dried a-SiO2 with strained, exposed Si atoms and 1.4 free OH groups per nm², C atom (in C5H7O2; bonded to 3 H and C; C-C 1.48 Å) of reacted acetylacetone (enol) (split into C5H7O2 (on Si) and H (on O)), surface concentration Γ = 0.69 nm⁻²; HSE06 ΔSCF on r²SCAN+rVV10 geometries (remark: not checked against measurements; one small patch, and a learned potential made the glass; the surface is metastable, as it has a lower form; other products may be lower); ΔE_B(C 1s) relative to C bound to 3 H and C (non-H neighbor at 1.49 Å) in the free Hacac molecule: 0.62 eV